{"compound": "MgO", "space_group": "Fm-3m", "system": "Ag migration by the interstitial mechanism, path: the lowest for long-range travel, charge +1", "method": "DFT-PBEsol", "remark": "a rival form or path lies close; not checked against measurements", "ΔV_m (> 0 if the migration barrier rises under compression) [Å^3]": 0.0, "dE_m/dε for in-plane biaxial strain, (001) plane (ε > 0 in tension, min. over orientations) [meV/%]": -274, "highest slope of migration energy vs. tensile biaxial strain in the (001) plane among hop orientations [meV/%]": 136, "minimum strain derivative of the migration barrier over orientations, uniaxial stress along [110] (tensile strain positive) [meV/%]": -160, "max. dE_m/dε over orientations (uniaxial stress ∥ [110], tensile ε > 0) [meV/%]": 64}
{"compound": "diamond cubic Si", "space_group": "Fd-3m, cubic", "system": "interstitial chlorine diffusion, path: the lowest for long-range travel, charge +1", "method": "DD-r2SCAN", "remark": "the same calculation in r2SCAN missed its lab check", "ΔV_m (> 0 if the migration barrier rises under compression) [Å^3]": 2.8, "dE_m/dε for in-plane biaxial strain, (001) plane (ε > 0 in tension, min. over orientations) [meV/%]": -61, "highest slope of migration energy vs. tensile biaxial strain in the (001) plane among hop orientations [meV/%]": 54, "minimum strain derivative of the migration barrier over orientations, uniaxial stress along [110] (tensile strain positive) [meV/%]": -57, "max. dE_m/dε over orientations (uniaxial stress ∥ [110], tensile ε > 0) [meV/%]": 60}
{"compound": "fcc Au", "system": "V_{Au}-mediated W_{Au} diffusion, path: the lowest for long-range travel", "method": "DFT-r2SCAN", "remark": "the same calculation in PBEsol missed its lab check", "ΔV_m (> 0 if the migration barrier rises under compression) [Å^3]": 4.5, "dE_m/dε for in-plane biaxial strain, (111) plane (ε > 0 in tension, min. over orientations) [meV/%]": -31, "highest slope of migration energy vs. tensile biaxial strain in the (111) plane among hop orientations [meV/%]": -16, "minimum strain derivative of the migration barrier over orientations, uniaxial stress along [100] (tensile strain positive) [meV/%]": -70, "max. dE_m/dε over orientations (uniaxial stress ∥ [100], tensile ε > 0) [meV/%]": 31}
{"compound": "C54-TiSi2", "system": "interstitial helium diffusion, path: the lowest for long-range travel", "method": "DFT-PBEsol", "remark": "a rival form or path lies close; not checked against measurements", "ΔV_m (> 0 if the migration barrier rises under compression) [Å^3]": 0.9, "dE_m/dε for in-plane biaxial strain, (001) plane (ε > 0 in tension) [meV/%]": -13, "dE_m/dε (uniaxial stress ∥ [100], tensile ε > 0) [meV/%]": -28}
{"compound": "Pt", "space_group": "Fm-3m", "system": "Zr migration by the vacancy mechanism, path: the lowest for long-range travel, on Pt's site, paired with a vacancy of Pt", "method": "RPBE", "remark": "a rival form or path lies close; the same calculation in PBEsol missed its lab check", "ΔV_m (> 0 if the migration barrier rises under compression) [Å^3]": 2.2, "dE_m/dε for in-plane biaxial strain, (111) plane (ε > 0 in tension, min. over orientations) [meV/%]": -44, "highest slope of migration energy vs. tensile biaxial strain in the (111) plane among hop orientations [meV/%]": -3, "minimum strain derivative of the migration barrier over orientations, uniaxial stress along [100] (tensile strain positive) [meV/%]": -82, "max. dE_m/dε over orientations (uniaxial stress ∥ [100], tensile ε > 0) [meV/%]": 33}
{"compound": "wurtzite AlN", "system": "V_{Al}-mediated Sn_{Al} diffusion, path: the lowest for long-range travel within one plane, charge -2", "method": "DFT-HSE06", "remark": "a rival form or path lies close; not checked against measurements", "ΔV_m (> 0 if the migration barrier rises under compression) [Å^3]": 0.1, "dE_m/dε for in-plane biaxial strain, (001) plane (ε > 0 in tension) [meV/%]": 18, "minimum strain derivative of the migration barrier over orientations, uniaxial stress along [100] (tensile strain positive) [meV/%]": -27, "max. dE_m/dε over orientations (uniaxial stress ∥ [100], tensile ε > 0) [meV/%]": 28}
{"compound": "Rh", "space_group": "Fm-3m, cubic", "system": "V_{Rh}-mediated Nb_{Rh} diffusion, path: the lowest for long-range travel", "method": "DFT-PBEsol", "remark": "a rival form or path lies close; this method missed its lab check", "ΔV_m (> 0 if the migration barrier rises under compression) [Å^3]": 2.8, "dE_m/dε for in-plane biaxial strain, (111) plane (ε > 0 in tension, min. over orientations) [meV/%]": -99, "highest slope of migration energy vs. tensile biaxial strain in the (111) plane among hop orientations [meV/%]": -55, "minimum strain derivative of the migration barrier over orientations, uniaxial stress along [100] (tensile strain positive) [meV/%]": -141, "max. dE_m/dε over orientations (uniaxial stress ∥ [100], tensile ε > 0) [meV/%]": 55}
{"compound": "orthorhombic NiSi", "space_group": "Pnma, orthorhombic", "system": "interstitial nitrogen diffusion, path: the lowest for long-range travel along one line", "method": "DFT-PBEsol", "remark": "a rival form or path lies close; not checked against measurements", "ΔV_m (> 0 if the migration barrier rises under compression) [Å^3]": 2.7, "dE_m/dε for in-plane biaxial strain, (001) plane (ε > 0 in tension) [meV/%]": 6, "dE_m/dε (uniaxial stress ∥ [100], tensile ε > 0) [meV/%]": -108}
{"compound": "4H-SiC", "system": "interstitial phosphorus diffusion, path: the lowest for long-range travel within one plane, charge +3", "method": "DFT-PBEsol", "remark": "a rival form or path lies close; not checked against measurements", "ΔV_m (> 0 if the migration barrier rises under compression) [Å^3]": -10.7, "dE_m/dε for in-plane biaxial strain, (001) plane (ε > 0 in tension) [meV/%]": 248, "minimum strain derivative of the migration barrier over orientations, uniaxial stress along [100] (tensile strain positive) [meV/%]": 80, "max. dE_m/dε over orientations (uniaxial stress ∥ [100], tensile ε > 0) [meV/%]": 128}
{"compound": "diamond-cubic Ge", "space_group": "Fd-3m, cubic", "system": "interstitial tantalum diffusion, path: the lowest for long-range travel, charge +1", "method": "DFT-PBEsol", "remark": "the same calculation in r2SCAN missed its lab check", "ΔV_m (> 0 if the migration barrier rises under compression) [Å^3]": 16.3, "dE_m/dε for in-plane biaxial strain, (001) plane (ε > 0 in tension, min. over orientations) [meV/%]": -109, "highest slope of migration energy vs. tensile biaxial strain in the (001) plane among hop orientations [meV/%]": -66, "minimum strain derivative of the migration barrier over orientations, uniaxial stress along [110] (tensile strain positive) [meV/%]": -99, "max. dE_m/dε over orientations (uniaxial stress ∥ [110], tensile ε > 0) [meV/%]": -6}
{"compound": "wurtzite ZnO", "space_group": "P63mc", "system": "Li migration by the vacancy mechanism, path: the lowest for long-range travel within one plane, on Zn's site, paired with a vacancy of Zn, charge -3", "method": "DFT-HSE06", "remark": "the pair may not be bound; a rival form or path lies close; not checked against measurements", "ΔV_m (> 0 if the migration barrier rises under compression) [Å^3]": -3.6, "dE_m/dε for in-plane biaxial strain, (001) plane (ε > 0 in tension) [meV/%]": 57, "minimum strain derivative of the migration barrier over orientations, uniaxial stress along [100] (tensile strain positive) [meV/%]": -24, "max. dE_m/dε over orientations (uniaxial stress ∥ [100], tensile ε > 0) [meV/%]": 68}
{"compound": "β-Ga2O3", "space_group": "C2/m", "system": "Sc migration by the vacancy mechanism, path: the lowest for long-range travel along one line, on Ga's site, paired with a vacancy of Ga, charge -3", "method": "DFT-r2SCAN", "remark": "depends on the cell's size; a rival form or path lies close; not checked against measurements", "ΔV_m (> 0 if the migration barrier rises under compression) [Å^3]": 4.0, "dE_m/dε for in-plane biaxial strain, (001) plane (ε > 0 in tension) [meV/%]": 71, "dE_m/dε (uniaxial stress ∥ [100], tensile ε > 0) [meV/%]": 87}
{"compound": "wurtzite GaN", "system": "V_{Ga}-mediated Be_{Ga} diffusion, path: the lowest for long-range travel within one plane, charge -4", "method": "DFT-PBEsol", "remark": "the pair may not be bound; a rival form or path lies close; not checked against measurements", "ΔV_m (> 0 if the migration barrier rises under compression) [Å^3]": 6.0, "dE_m/dε for in-plane biaxial strain, (001) plane (ε > 0 in tension) [meV/%]": -160, "minimum strain derivative of the migration barrier over orientations, uniaxial stress along [100] (tensile strain positive) [meV/%]": -72, "max. dE_m/dε over orientations (uniaxial stress ∥ [100], tensile ε > 0) [meV/%]": -45}
{"compound": "bixbyite In2O3", "space_group": "Ia-3, cubic", "system": "V_{In}-mediated Y_{In} diffusion, path: the lowest for long-range travel, charge -3", "method": "DFT-HSE06", "remark": "a rival form or path lies close; not checked against measurements", "ΔV_m (> 0 if the migration barrier rises under compression) [Å^3]": -0.2, "dE_m/dε for in-plane biaxial strain, (001) plane (ε > 0 in tension, min. over orientations) [meV/%]": -159, "highest slope of migration energy vs. tensile biaxial strain in the (001) plane among hop orientations [meV/%]": 165, "minimum strain derivative of the migration barrier over orientations, uniaxial stress along [110] (tensile strain positive) [meV/%]": -61, "max. dE_m/dε over orientations (uniaxial stress ∥ [110], tensile ε > 0) [meV/%]": 101}
{"compound": "α-Ti", "space_group": "P63/mmc, hexagonal", "system": "V_{Ti}-mediated Si_{Ti} diffusion, path: the lowest for long-range travel within one plane", "method": "DFT-r2SCAN", "remark": "a rival form or path lies close; the same calculation in PBEsol missed its lab check", "ΔV_m (> 0 if the migration barrier rises under compression) [Å^3]": 2.6, "dE_m/dε for in-plane biaxial strain, (001) plane (ε > 0 in tension) [meV/%]": -95, "minimum strain derivative of the migration barrier over orientations, uniaxial stress along [100] (tensile strain positive) [meV/%]": -64, "max. dE_m/dε over orientations (uniaxial stress ∥ [100], tensile ε > 0) [meV/%]": 38}
{"compound": "zincblende GaAs", "space_group": "F-43m, cubic", "system": "interstitial fluorine diffusion, path: the lowest for long-range travel, charge -1", "method": "DFT-PBEsol", "remark": "the same calculation in r2SCAN missed its lab check", "ΔV_m (> 0 if the migration barrier rises under compression) [Å^3]": 1.0, "dE_m/dε for in-plane biaxial strain, (001) plane (ε > 0 in tension) [meV/%]": -5, "minimum strain derivative of the migration barrier over orientations, uniaxial stress along [110] (tensile strain positive) [meV/%]": -28, "max. dE_m/dε over orientations (uniaxial stress ∥ [110], tensile ε > 0) [meV/%]": 23}
{"compound": "fcc Cu", "system": "interstitial boron diffusion, path: the lowest for long-range travel", "method": "DFT-r2SCAN", "remark": "the same calculation in PBEsol missed its lab check", "ΔV_m (> 0 if the migration barrier rises under compression) [Å^3]": 1.6, "dE_m/dε for in-plane biaxial strain, (111) plane (ε > 0 in tension, min. over orientations) [meV/%]": -125, "highest slope of migration energy vs. tensile biaxial strain in the (111) plane among hop orientations [meV/%]": 84, "minimum strain derivative of the migration barrier over orientations, uniaxial stress along [100] (tensile strain positive) [meV/%]": -23, "max. dE_m/dε over orientations (uniaxial stress ∥ [100], tensile ε > 0) [meV/%]": 37}
{"compound": "ordered Hf0.5Zr0.5O2", "space_group": "Pc, monoclinic", "system": "interstitial platinum diffusion, an ordered alloy, path: the lowest for long-range travel along one line, charge 0", "method": "DFT-PBEsol", "remark": "a rival form or path lies close; not checked against measurements", "ΔV_m (> 0 if the migration barrier rises under compression) [Å^3]": -0.2, "dE_m/dε for in-plane biaxial strain, (001) plane (ε > 0 in tension) [meV/%]": -100, "dE_m/dε (uniaxial stress ∥ [100], tensile ε > 0) [meV/%]": -82}
{"compound": "cubic Y2O3", "space_group": "Ia-3", "system": "Ge migration by the vacancy mechanism, path: the lowest for long-range travel, on Y's site, paired with a vacancy of Y, charge -2", "method": "DFT-PBEsol", "remark": "a rival form or path lies close; not checked against measurements", "ΔV_m (> 0 if the migration barrier rises under compression) [Å^3]": -2.0, "dE_m/dε for in-plane biaxial strain, (001) plane (ε > 0 in tension, min. over orientations) [meV/%]": -125, "highest slope of migration energy vs. tensile biaxial strain in the (001) plane among hop orientations [meV/%]": 132, "minimum strain derivative of the migration barrier over orientations, uniaxial stress along [110] (tensile strain positive) [meV/%]": -79, "max. dE_m/dε over orientations (uniaxial stress ∥ [110], tensile ε > 0) [meV/%]": 77}
{"compound": "α-quartz SiO2", "space_group": "P3221", "system": "H migration by the interstitial mechanism, path: the lowest for long-range travel along one line, charge -1", "method": "DFT-PBEsol", "remark": "a rival form or path lies close; not checked against measurements", "ΔV_m (> 0 if the migration barrier rises under compression) [Å^3]": -4.5, "dE_m/dε for in-plane biaxial strain, (001) plane (ε > 0 in tension) [meV/%]": 31, "minimum strain derivative of the migration barrier over orientations, uniaxial stress along [100] (tensile strain positive) [meV/%]": 12, "max. dE_m/dε over orientations (uniaxial stress ∥ [100], tensile ε > 0) [meV/%]": 16}
{"compound": "zincblende Si0.5Ge0.5", "system": "interstitial zinc diffusion, an ordered alloy, path: the lowest for long-range travel, charge +2", "method": "DFT-PBEsol", "remark": "a rival form or path lies close; not checked against measurements", "ΔV_m (> 0 if the migration barrier rises under compression) [Å^3]": 3.5, "dE_m/dε for in-plane biaxial strain, (001) plane (ε > 0 in tension) [meV/%]": -22, "minimum strain derivative of the migration barrier over orientations, uniaxial stress along [110] (tensile strain positive) [meV/%]": -17, "max. dE_m/dε over orientations (uniaxial stress ∥ [110], tensile ε > 0) [meV/%]": -4}
{"compound": "hcp Co", "space_group": "P63/mmc, hexagonal", "system": "V_{Co}-mediated Ta_{Co} diffusion, path: the lowest for long-range travel", "method": "DFT-PBEsol", "remark": "a rival form or path lies close; the same calculation in RPBE missed its lab check", "ΔV_m (> 0 if the migration barrier rises under compression) [Å^3]": 2.2, "dE_m/dε for in-plane biaxial strain, (001) plane (ε > 0 in tension) [meV/%]": -26, "minimum strain derivative of the migration barrier over orientations, uniaxial stress along [100] (tensile strain positive) [meV/%]": -52, "max. dE_m/dε over orientations (uniaxial stress ∥ [100], tensile ε > 0) [meV/%]": 57}
{"compound": "alpha-Al2O3", "space_group": "R-3c", "system": "P migration by the interstitial mechanism, path: the lowest for long-range travel, charge -1", "method": "DFT-r2SCAN", "remark": "a rival form or path lies close; not checked against measurements", "ΔV_m (> 0 if the migration barrier rises under compression) [Å^3]": 6.2, "dE_m/dε for in-plane biaxial strain, (001) plane (ε > 0 in tension) [meV/%]": 54, "minimum strain derivative of the migration barrier over orientations, uniaxial stress along [100] (tensile strain positive) [meV/%]": -18, "max. dE_m/dε over orientations (uniaxial stress ∥ [100], tensile ε > 0) [meV/%]": 54}
{"compound": "baddeleyite-type HfO2", "system": "V_{Hf}-mediated Nb_{Hf} diffusion, path: the lowest for long-range travel along one line, charge -3", "method": "DFT-PBEsol", "remark": "a rival form or path lies close; not checked against measurements", "ΔV_m (> 0 if the migration barrier rises under compression) [Å^3]": 5.6, "dE_m/dε for in-plane biaxial strain, (001) plane (ε > 0 in tension) [meV/%]": -10, "dE_m/dε (uniaxial stress ∥ [100], tensile ε > 0) [meV/%]": -71}
{"compound": "zincblende ZnTe", "system": "interstitial hydrogen diffusion, path: the lowest for long-range travel, charge +1", "method": "DFT-PBEsol", "remark": "a rival form or path lies close; not checked against measurements", "ΔV_m (> 0 if the migration barrier rises under compression) [Å^3]": -7.1, "dE_m/dε for in-plane biaxial strain, (001) plane (ε > 0 in tension, min. over orientations) [meV/%]": 8, "highest slope of migration energy vs. tensile biaxial strain in the (001) plane among hop orientations [meV/%]": 43, "minimum strain derivative of the migration barrier over orientations, uniaxial stress along [110] (tensile strain positive) [meV/%]": 4, "max. dE_m/dε over orientations (uniaxial stress ∥ [110], tensile ε > 0) [meV/%]": 41}
{"compound": "fcc Ir", "system": "V_{Ir}-mediated Ga_{Ir} diffusion, path: the lowest for long-range travel", "method": "DFT-r2SCAN", "remark": "the same calculation in PBEsol missed its lab check", "ΔV_m (> 0 if the migration barrier rises under compression) [Å^3]": 2.5, "dE_m/dε for in-plane biaxial strain, (111) plane (ε > 0 in tension, min. over orientations) [meV/%]": -157, "highest slope of migration energy vs. tensile biaxial strain in the (111) plane among hop orientations [meV/%]": -60, "minimum strain derivative of the migration barrier over orientations, uniaxial stress along [100] (tensile strain positive) [meV/%]": -143, "max. dE_m/dε over orientations (uniaxial stress ∥ [100], tensile ε > 0) [meV/%]": 33}
{"compound": "Ta", "space_group": "Im-3m", "system": "Mn migration by the vacancy mechanism, path: the lowest for long-range travel, on Ta's site, paired with a vacancy of Ta", "method": "DFT-r2SCAN", "remark": "the same calculation in PBEsol missed its lab check", "ΔV_m (> 0 if the migration barrier rises under compression) [Å^3]": 6.1, "dE_m/dε for in-plane biaxial strain, (110) plane (ε > 0 in tension, min. over orientations) [meV/%]": -94, "highest slope of migration energy vs. tensile biaxial strain in the (110) plane among hop orientations [meV/%]": -53, "dE_m/dε (uniaxial stress ∥ [100], tensile ε > 0) [meV/%]": -19}
{"compound": "diamond (C)", "system": "interstitial titanium diffusion, path: the lowest for long-range travel, charge 0", "method": "DFT-r2SCAN", "remark": "this method missed its lab check", "ΔV_m (> 0 if the migration barrier rises under compression) [Å^3]": 0.1, "dE_m/dε for in-plane biaxial strain, (001) plane (ε > 0 in tension) [meV/%]": -6, "minimum strain derivative of the migration barrier over orientations, uniaxial stress along [110] (tensile strain positive) [meV/%]": -259, "max. dE_m/dε over orientations (uniaxial stress ∥ [110], tensile ε > 0) [meV/%]": 253}
{"compound": "CaF2-type CoSi2", "system": "V_{Si}-mediated B_{Si} diffusion, path: the lowest for long-range travel", "method": "RPBE", "remark": "a rival form or path lies close; not checked against measurements", "ΔV_m (> 0 if the migration barrier rises under compression) [Å^3]": 2.7, "dE_m/dε for in-plane biaxial strain, (001) plane (ε > 0 in tension, min. over orientations) [meV/%]": -93, "highest slope of migration energy vs. tensile biaxial strain in the (001) plane among hop orientations [meV/%]": 21, "minimum strain derivative of the migration barrier over orientations, uniaxial stress along [100] (tensile strain positive) [meV/%]": -32, "max. dE_m/dε over orientations (uniaxial stress ∥ [100], tensile ε > 0) [meV/%]": 37}
{"compound": "bcc Nb", "system": "V_{Nb}-mediated Ag_{Nb} diffusion, path: the lowest for long-range travel", "method": "DFT-PBEsol", "remark": "a rival form or path lies close; this method missed its lab check", "ΔV_m (> 0 if the migration barrier rises under compression) [Å^3]": 1.0}